DFT results

Calculations on the LiSrCaMg2AlN4(101) surface in P21/m, #11 with r²SCAN yield a surface energy σ of 1.08 J/m^2.
With r²SCAN, we obtain for Sc2WO6 in P42/mnm a formation energy per atom of -3.20 eV/atom.
With r²SCAN, we obtain for Rh3Cu in P4/nmm, #129 a net magnetic moment μ of 0.00 μB per atom.
With r²SCAN, we obtain for Zr6CN in P-31c, #163 a net magnetic moment μ of 0.00 μB per atom.
With r²SCAN, we obtain for pyrite-type GeN2 a calculated density of 6.53 g cm⁻³, an energy relative to competing phases of 325 meV atom⁻¹ and an E_coh of 4.29 eV/atom.
With r²SCAN, we obtain for ordered Hf0.5Zr0.5O2 in P-1, #2 a formation energy per atom of -3.80 eV/atom.
Calculations on the CrTa2Re2O15(001) surface in C2, #5 (non-spin-polarized) with r2SCAN+rVV10 yield an E_vac − E_VBM of 8.99 eV.
Calculations on Ca(PF6)2 in P-4m2, #115 with r2SCAN+rVV10 yield a volume of 12.7 Å³/atom.